Simulation summary

When Rb2LiLuF6 (Fm-3m) is calculated with r²SCAN, the atomic volume is 15 Å³ per atom.